Compound  Space group  Method  Result
FePd2Rh5  I4/mmm  DFT (r2SCAN)  spontaneous magnetization 0.57 T; spin polarization P at the Fermi energy -9 %
Mg2InN  R-3m  DFT (r2SCAN)  In 5s PDOS at E_F (states/eV/In atom) 0.082; In 5p PDOS at E_F (states/eV/In atom) 0.59; N 2p PDOS at E_F (states/eV/N atom) 0.095